Relaxed structures from a DFT study of Au on B's site at the As core of the 90° Shockley partial in BAs (F-43m)

They can include metastable forms and reference structures, such as a clean host or a free molecule. Learned potentials proposed many of the starting structures, and made any amorphous part.

The defect in the dipole's cell (As288AuB287), relaxed in r2SCAN:
576
Lattice="16.5858 -16.6472 0.0114 18.557 16.6472 -0.0169 0 0 13.5337" pbc="T T T"
As 17.333 -14.208 0.02
B 19.243 -13.499 0.023
As 13.287 -11.446 0.011
As 19.153 -11.428 0.019
B 15.238 -10.744 0.017
B 21.07 -10.709 0.017
As 9.277 -8.688 0.009
As 15.197 -8.663 0.017
As 21.036 -8.657 0.02
B 17.153 -7.977 0.021
B 22.973 -7.971 0.006
As 17.16 -5.904 0.026
As 22.976 -5.927 0.03
B 24.92 -5.273 0.033
B 7.255 -5.173 0.006
B 13.257 -5.18 0.012
B 19.117 -5.22 0.031
As 7.189 -3.081 0.001
As 13.331 -3.091 0.015
B 3.218 -2.431 0.019
B 15.343 -2.419 0.021
As 21.339 -0.421 0.02
As 15.566 -0.344 0.029
B 17.551 0.344 0.014
B 0.996 0.352 0.029
As 17.786 2.417 0.012
As 30.005 2.373 0.002
As 6.491 2.486 0.008
As 12.06 2.552 0.027
B 25.815 2.976 0.003
B 19.776 3.111 0.006
B 31.943 3.124 0.003
B 13.997 3.175 0.012
As 25.84 5.108 -0.004
As 14.075 5.226 0.01
As 19.886 5.187 0.004
B 27.836 5.832 -0.009
B 16.018 5.9 0.005
B 21.869 5.87 -0.001
As 10.25 7.981 -0.004
As 16.053 7.96 0.004
As 21.904 7.956 -0.001
B 12.19 8.639 0.014
B 23.873 8.649 0.001
B 17.994 8.657 -0.001
As 12.184 10.679 0.025
As 17.979 10.728 -0.004
As 23.858 10.747 -0.003
B 14.108 11.371 -0.006
B 19.915 11.43 -0.005
As 19.842 13.506 -0.005
B 15.951 14.176 -0.011
As 19.147 -3.152 0.06
B 26.919 -2.589 0.104
B 21.083 -2.482 0.068
As 2.995 -0.34 0.062
B 6.743 0.392 0.077
As 25.019 -3.267 0.233
B 11.601 0.569 0.3
As 27.202 -0.586 0.351
B 9.949 0.563 0.994
As 29.489 -0.554 1.527
As 9.325 2.539 1.529
B 10.276 -5.129 1.649
As 10.298 -3.009 1.592
B 7.362 5.962 1.649
As 14.416 -14.217 1.704
B 16.34 -13.504 1.711
As 16.238 -11.432 1.708
As 22.04 -11.402 1.699
B 12.255 -10.789 1.701
B 18.173 -10.736 1.71
As 12.232 -8.677 1.697
As 18.132 -8.666 1.711
As 23.93 -8.656 1.692
B 8.287 -7.971 1.701
B 14.206 -7.975 1.709
B 20.074 -7.97 1.713
B 25.872 -8.013 1.702
As 25.878 -5.986 1.734
As 14.218 -5.881 1.713
As 20.082 -5.909 1.719
As 8.287 -5.844 1.692
B 27.806 -5.321 1.75
B 16.198 -5.201 1.719
B 22.033 -5.231 1.721
As 22.085 -3.171 1.737
As 4.246 -3.106 1.713
As 16.261 -3.12 1.733
B 29.716 -2.579 1.691
B 6.2 -2.367 1.727
B 12.378 -2.357 1.689
B 18.233 -2.434 1.741
As 18.441 -0.359 1.723
As 24.206 -0.442 1.707
B 20.426 0.329 1.702
B 33.251 0.345 1.679
B 14.688 0.362 1.734
As 26.73 2.297 1.748
As 14.894 2.437 1.707
As 20.72 2.395 1.696
As 3.643 2.451 1.707
B 22.758 3.043 1.673
B 28.873 2.972 1.688
B 16.857 3.122 1.705
B 5.519 3.191 1.691
B 11.175 3.305 1.687
As 22.854 5.145 1.678
As 28.825 5.111 1.683
As 16.962 5.194 1.698
As 11.202 5.309 1.695
B 24.855 5.818 1.697
B 13.14 5.934 1.699
B 18.924 5.887 1.694
As 24.874 7.944 1.69
As 13.159 7.97 1.703
As 18.965 7.963 1.691
B 15.09 8.653 1.696
B 20.923 8.66 1.687
As 15.077 10.707 1.693
As 20.911 10.743 1.688
B 16.997 11.415 1.687
B 22.864 11.454 1.689
As 16.928 13.483 1.68
B 18.837 14.198 1.685
As 18.63 16.289 1.694
As 27.818 -3.296 1.805
B 24.052 -2.518 1.814
As 12.724 -0.285 1.773
B 3.968 0.373 1.767
As 6.035 -0.268 1.867
B 26.177 0.265 1.892
As 9.844 -0.239 3.03
B 9.399 -2.301 3.292
As 32.294 -0.385 3.331
B 30.258 0.307 3.295
B 8.349 3.274 3.251
As 8.33 5.296 3.321
As 17.337 -14.207 3.402
B 19.246 -13.494 3.407
As 13.282 -11.453 3.391
As 19.153 -11.429 3.402
B 15.237 -10.747 3.397
B 21.072 -10.725 3.398
As 9.276 -8.688 3.39
As 15.2 -8.665 3.398
As 21.035 -8.671 3.401
B 11.246 -7.958 3.384
B 17.158 -7.974 3.402
B 22.967 -7.988 3.39
As 22.966 -5.952 3.408
As 17.172 -5.899 3.406
As 11.251 -5.839 3.37
B 24.909 -5.33 3.415
B 13.244 -5.164 3.404
B 19.132 -5.209 3.409
B 7.307 -5.114 3.393
As 30.653 -3.212 3.401
As 13.294 -3.067 3.419
As 19.204 -3.137 3.415
As 7.295 -2.976 3.39
B 21.17 -2.454 3.418
B 3.202 -2.435 3.396
B 15.316 -2.411 3.424
As 21.334 -0.377 3.391
As 2.977 -0.343 3.413
B 17.537 0.349 3.432
B 23.293 0.293 3.36
B 1.004 0.354 3.388
B 11.785 0.394 3.448
As 17.785 2.421 3.401
As 23.703 2.353 3.398
As 29.972 2.379 3.36
As 12.023 2.481 3.376
As 6.469 2.554 3.397
B 25.808 2.999 3.449
B 13.971 3.14 3.394
B 19.777 3.111 3.39
B 31.931 3.114 3.369
As 25.839 5.12 3.414
As 14.062 5.205 3.39
As 19.888 5.19 3.384
B 27.837 5.832 3.383
B 16.01 5.887 3.388
B 21.875 5.87 3.371
B 10.248 5.967 3.379
As 10.253 7.991 3.399
As 16.048 7.951 3.385
As 21.912 7.966 3.373
B 12.196 8.635 3.399
B 17.989 8.652 3.382
B 23.888 8.669 3.377
As 12.194 10.666 3.419
As 17.975 10.723 3.379
As 23.885 10.781 3.376
B 14.108 11.381 3.391
B 19.91 11.427 3.376
As 19.834 13.501 3.374
B 15.95 14.179 3.369
As 24.927 -3.32 3.467
B 26.825 -2.603 3.499
As 15.535 -0.336 3.457
B 6.925 0.56 3.695
As 26.518 -0.598 3.765
B 8.569 0.555 4.404
As 24.228 -0.56 4.939
As 9.187 2.52 4.931
As 10.284 -3.008 5.044
As 29.501 -0.412 5.027
B 33.231 0.344 5.038
B 7.37 5.952 5.038
As 14.399 -14.22 5.081
B 16.331 -13.509 5.091
As 16.234 -11.435 5.091
As 22.038 -11.392 5.097
B 12.281 -10.753 5.082
B 18.171 -10.738 5.093
As 12.25 -8.657 5.076
As 18.131 -8.667 5.095
As 23.935 -8.656 5.079
B 8.287 -7.97 5.083
B 14.218 -7.963 5.088
B 20.072 -7.974 5.093
B 25.873 -7.992 5.098
As 25.876 -5.964 5.117
As 14.232 -5.876 5.089
As 20.082 -5.914 5.099
As 8.287 -5.847 5.082
B 27.812 -5.31 5.118
B 16.213 -5.197 5.096
B 22.027 -5.243 5.097
B 10.27 -5.128 5.066
As 27.809 -3.279 5.147
As 22.078 -3.193 5.108
As 4.225 -3.124 5.08
As 16.295 -3.12 5.102
B 24.02 -2.571 5.11
B 29.672 -2.508 5.075
B 6.159 -2.371 5.08
B 18.283 -2.428 5.105
B 12.326 -2.349 5.129
As 18.486 -0.354 5.108
B 20.467 0.342 5.092
B 3.849 0.369 5.118
As 26.987 2.344 5.13
As 14.877 2.439 5.097
As 20.724 2.414 5.084
As 3.639 2.458 5.089
B 16.849 3.12 5.089
B 22.742 3.1 5.064
B 28.957 3.083 5.077
B 5.523 3.212 5.094
B 11.124 3.176 5.062
As 11.175 5.236 5.069
As 16.959 5.194 5.082
As 22.843 5.183 5.069
As 28.879 5.171 5.07
B 13.12 5.897 5.081
B 18.923 5.886 5.076
B 24.843 5.858 5.08
As 13.149 7.945 5.087
As 18.963 7.962 5.073
As 24.869 7.964 5.073
B 15.087 8.635 5.076
B 20.92 8.659 5.065
As 15.079 10.689 5.073
As 20.905 10.739 5.065
B 16.997 11.414 5.069
B 22.857 11.442 5.067
As 16.934 13.487 5.063
B 18.845 14.198 5.065
As 18.639 16.29 5.055
As 5.8 -0.289 5.173
B 14.568 0.37 5.159
As 12.489 -0.26 5.25
B 27.549 0.301 5.258
As 8.674 -0.267 6.409
As 30.658 -3.226 6.75
B 9.132 -2.33 6.667
As 21.437 -0.376 6.749
As 32.365 -0.377 6.739
B 23.486 0.317 6.702
B 30.422 0.301 6.702
As 23.748 2.388 6.723
B 8.345 3.256 6.665
As 8.321 5.282 6.725
B 15.955 14.177 6.749
As 17.333 -14.206 6.786
B 19.244 -13.497 6.79
As 13.289 -11.444 6.777
As 19.155 -11.425 6.786
B 15.241 -10.74 6.783
B 21.071 -10.704 6.784
As 9.281 -8.679 6.775
As 15.203 -8.657 6.782
As 21.041 -8.65 6.786
B 11.255 -7.964 6.765
B 17.161 -7.967 6.786
B 22.978 -7.963 6.772
As 11.268 -5.857 6.751
As 17.177 -5.891 6.79
As 22.988 -5.914 6.789
B 24.932 -5.252 6.801
B 7.256 -5.171 6.772
B 13.26 -5.176 6.779
B 19.141 -5.203 6.791
As 24.973 -3.199 6.811
As 7.188 -3.079 6.768
As 13.335 -3.089 6.784
As 19.223 -3.128 6.798
B 3.218 -2.431 6.786
B 15.349 -2.416 6.788
B 21.197 -2.446 6.798
As 2.994 -0.34 6.828
As 15.573 -0.341 6.803
B 17.563 0.349 6.79
B 0.995 0.353 6.793
B 6.743 0.392 6.845
As 17.786 2.422 6.78
As 30.002 2.374 6.767
As 6.492 2.486 6.776
As 12.059 2.554 6.796
B 25.825 3.027 6.767
B 19.773 3.117 6.773
B 31.942 3.126 6.767
B 13.995 3.178 6.781
As 25.848 5.14 6.759
As 14.075 5.227 6.779
As 19.885 5.194 6.769
B 27.842 5.846 6.758
B 10.248 5.946 6.758
B 16.018 5.902 6.773
B 21.863 5.895 6.753
As 10.252 7.976 6.771
As 16.053 7.961 6.772
As 21.9 7.972 6.758
B 12.193 8.631 6.778
B 17.994 8.658 6.766
B 23.873 8.658 6.765
As 12.189 10.667 6.791
As 17.979 10.728 6.763
As 23.858 10.752 6.762
B 14.109 11.371 6.756
B 19.916 11.43 6.761
As 19.842 13.506 6.762
B 26.919 -2.584 6.853
As 27.238 -0.583 7.083
B 11.599 0.57 7.069
B 9.947 0.564 7.763
As 29.501 -0.558 8.303
As 9.324 2.54 8.298
B 10.279 -5.125 8.415
As 10.3 -3.007 8.358
B 29.723 -2.584 8.445
As 24.284 -0.37 8.438
B 33.245 0.346 8.44
B 22.752 3.135 8.404
As 28.834 5.123 8.45
As 22.848 5.202 8.434
B 7.362 5.97 8.417
As 16.926 13.484 8.446
As 14.415 -14.216 8.468
B 16.34 -13.502 8.476
As 16.24 -11.43 8.474
As 22.041 -11.397 8.466
B 12.26 -10.782 8.467
B 18.175 -10.731 8.476
As 12.237 -8.671 8.463
As 18.138 -8.66 8.476
As 23.931 -8.645 8.458
B 8.291 -7.962 8.468
B 14.212 -7.97 8.474
B 20.08 -7.96 8.477
B 25.873 -7.995 8.472
As 25.872 -5.963 8.488
As 14.227 -5.875 8.478
As 20.097 -5.895 8.482
As 8.289 -5.838 8.459
B 27.811 -5.328 8.506
B 16.21 -5.195 8.481
B 22.047 -5.21 8.48
As 27.83 -3.309 8.531
As 4.245 -3.105 8.481
As 16.289 -3.115 8.488
As 22.13 -3.142 8.495
B 24.084 -2.459 8.48
B 6.199 -2.367 8.495
B 12.38 -2.355 8.455
B 18.279 -2.425 8.482
As 18.498 -0.353 8.48
As 12.725 -0.283 8.54
B 20.517 0.34 8.472
B 3.968 0.374 8.533
B 14.69 0.364 8.501
As 26.753 2.336 8.493
As 14.895 2.44 8.475
As 20.739 2.418 8.454
As 3.643 2.453 8.474
B 28.88 2.986 8.452
B 16.858 3.124 8.473
B 5.519 3.194 8.457
B 11.174 3.306 8.456
As 16.962 5.195 8.466
As 11.203 5.309 8.466
B 24.859 5.845 8.461
B 13.14 5.935 8.467
B 18.925 5.889 8.462
As 13.16 7.971 8.473
As 18.965 7.965 8.459
As 24.877 7.96 8.456
B 15.09 8.655 8.462
B 20.923 8.662 8.456
As 15.076 10.709 8.46
As 20.91 10.744 8.456
B 16.997 11.416 8.454
B 22.864 11.454 8.457
B 18.836 14.198 8.451
As 18.627 16.289 8.457
As 6.034 -0.268 8.635
B 26.255 0.312 8.582
As 9.843 -0.239 9.797
B 8.348 3.278 10.019
B 11.251 -7.952 10.15
As 11.255 -5.835 10.135
B 9.4 -2.301 10.059
As 32.301 -0.384 10.1
B 30.276 0.308 10.069
B 23.383 0.402 10.082
As 29.976 2.382 10.128
As 12.023 2.48 10.144
As 23.689 2.456 10.099
B 31.933 3.115 10.134
As 8.329 5.3 10.087
B 27.845 5.845 10.149
B 21.877 5.877 10.146
B 10.248 5.973 10.149
As 21.912 7.969 10.147
B 23.889 8.67 10.148
As 17.974 10.724 10.147
As 23.886 10.782 10.145
B 19.91 11.426 10.146
As 19.832 13.5 10.142
B 15.947 14.178 10.137
As 17.336 -14.206 10.168
B 19.245 -13.492 10.173
As 13.285 -11.45 10.158
As 19.154 -11.426 10.168
B 15.238 -10.745 10.163
B 21.073 -10.719 10.164
As 9.281 -8.68 10.157
As 15.202 -8.663 10.164
As 21.038 -8.662 10.167
B 17.16 -7.972 10.167
B 22.969 -7.968 10.156
As 17.177 -5.895 10.171
As 22.974 -5.922 10.173
B 24.907 -5.262 10.169
B 13.249 -5.161 10.168
B 19.141 -5.204 10.173
B 7.307 -5.113 10.161
As 24.961 -3.228 10.156
As 30.649 -3.211 10.166
As 13.303 -3.065 10.179
As 19.216 -3.132 10.176
As 7.295 -2.976 10.158
B 26.875 -2.596 10.209
B 3.2 -2.435 10.164
B 15.331 -2.41 10.18
B 21.193 -2.44 10.179
As 21.43 -0.36 10.181
As 2.975 -0.343 10.179
As 15.55 -0.336 10.214
B 17.56 0.348 10.186
B 1.001 0.355 10.153
B 11.785 0.394 10.213
As 17.794 2.421 10.163
As 6.469 2.556 10.164
B 25.818 3.033 10.194
B 13.972 3.141 10.162
B 19.786 3.111 10.154
As 25.85 5.14 10.175
As 14.062 5.207 10.159
As 19.892 5.191 10.152
B 16.01 5.889 10.156
As 10.25 7.999 10.162
As 16.047 7.953 10.153
B 12.194 8.64 10.168
B 17.989 8.652 10.151
As 12.19 10.671 10.183
B 14.105 11.382 10.158
As 26.763 -0.582 10.354
B 6.925 0.561 10.461
B 8.569 0.556 11.171
As 24.798 0.232 11.614
As 9.187 2.521 11.697
As 14.398 -14.221 11.849
B 12.284 -10.748 11.849
As 12.251 -8.655 11.843
As 23.935 -8.647 11.842
As 8.287 -5.849 11.849
B 10.271 -5.129 11.833
As 4.225 -3.124 11.848
As 10.286 -3.008 11.809
B 6.158 -2.371 11.847
As 29.547 -0.416 11.818
B 33.235 0.342 11.81
B 22.744 3.085 11.832
B 28.965 3.09 11.843
B 11.125 3.177 11.829
As 11.174 5.237 11.834
As 16.961 5.192 11.848
As 22.847 5.171 11.846
As 28.884 5.174 11.837
B 13.119 5.9 11.849
B 18.925 5.883 11.844
B 7.37 5.958 11.803
As 18.964 7.96 11.841
As 24.871 7.958 11.843
B 15.085 8.636 11.845
B 20.922 8.654 11.839
As 15.076 10.691 11.841
As 20.906 10.736 11.836
B 16.995 11.414 11.837
B 22.857 11.441 11.836
As 16.93 13.487 11.832
B 18.843 14.198 11.834
As 18.641 16.29 11.824
B 16.33 -13.511 11.858
As 16.231 -11.438 11.858
As 22.038 -11.389 11.863
B 18.167 -10.743 11.86
As 18.124 -8.675 11.862
B 8.287 -7.972 11.851
B 14.219 -7.962 11.854
B 20.062 -7.986 11.861
B 25.869 -7.972 11.859
As 14.232 -5.876 11.855
As 20.061 -5.934 11.872
As 25.87 -5.936 11.867
B 22.005 -5.264 11.87
B 27.809 -5.295 11.884
B 16.213 -5.198 11.861
As 27.8 -3.265 11.904
As 21.927 -3.249 11.933
As 16.291 -3.121 11.864
B 29.675 -2.511 11.85
B 12.33 -2.351 11.891
B 18.277 -2.432 11.869
As 18.493 -0.358 11.864
As 5.8 -0.289 11.939
B 20.474 0.333 11.858
B 3.848 0.37 11.885
B 14.572 0.368 11.917
As 27.005 2.341 11.889
As 14.88 2.437 11.862
As 20.727 2.406 11.851
As 3.639 2.459 11.855
B 16.854 3.118 11.852
B 5.522 3.214 11.86
B 24.846 5.849 11.851
As 13.147 7.95 11.855
Au 23.935 -1.901 12.042
As 12.492 -0.261 12.013
B 27.621 0.303 12.004
As 8.674 -0.268 13.174
B 9.133 -2.331 13.433
B 8.345 3.256 13.43
B 11.252 -7.97 13.532
As 11.265 -5.86 13.518
As 30.652 -3.229 13.524
As 32.377 -0.378 13.515
B 23.347 0.097 13.498
B 30.443 0.304 13.486
As 23.72 2.28 13.487
As 8.321 5.283 13.489
B 10.247 5.948 13.521
